First-principles data

crystal & symmetry & method & result \\
\hline
PtZnF$_4$ & I$\bar{4}$, no. 82 & vdW-DF3-opt1 & volume 12.9 Å³/atom \\
LuCuAl & P6$_3$/mmc, no. 194 & DFT-HSE06 & calculated band gap 0.00 eV \\